First-principles data

1. C28H16N2 in C2/c, +2.4% shear strain between [010] and [001]: rVV10 (remark: doubtful: the cell isn't fully relaxed) hole mass (harmonic mean over directions) 4.287 m_e, energy relative to the unstrained cell 0.024 meV/atom, shear stress 0.040 GPa
2. Ag$_{2}$CO$_{3}$ in P2$_{1}$/m, uniaxial ε_[100] = +1.5%, ε$_{⊥}$ = 0: PBEsol (remark: doubtful) hole mass (harmonic mean over directions) 1.080 m_e
3. SrCsSb in P6$_{3}$/mmc: PBEsol hole mass (harmonic mean over directions) 0.135 m_e, shear modulus (Hill average) 18.06 GPa, Young's modulus (Hill average) 43.67 GPa, elastic constant C11 51.23 GPa, elastic constant C12 17.58 GPa
4. hexagonal WO$_{3}$ in P6/mmm, strained +1.12% in shear between [1$\bar{1}$00] and [0001]: AM05 (remark: doubtful) hole mass (harmonic mean over directions) 1.802 m_e
5. KHCl$_{2}$ in I4/mcm: rev-vdW-DF2 (remark: doubtful) hole mass (harmonic mean over directions) 1.348 m_e
6. Ti3Pt2NiSi3 in P3m1, -2% uniaxial strain along [11-20]: AK13 hole mass (harmonic mean over directions) 0.968 m_e
7. CsO$_{3}$Cl in R3m: PBEsol hole mass (harmonic mean over directions) 2.988 m_e
8. RbKCu4Cl4I2 in Pm: r2SCAN (remark: doubtful) hole mass (harmonic mean over directions) 2.965 m_e